Computed values

compound & symmetry & case & theory & CBM effective mass [m_0] \\
\hline
Ge$_{2}$Si & I-4m2 & -2% (110) biaxial strain & DFT (r2SCAN) & 0.27 \\